HfF4(-111) facet, reaction Hf(acac)* + F* + Hacac(g) → Hf(acac)2* + HF(g) at a top Hf atom (originally bonded to 6 F), surface unit cell of 1.78 nm²
functional: ωB97M-V//r2SCAN+rVV10
remark: not checked against measurements
reaction energy of the ligand's uptake: -0.57 eV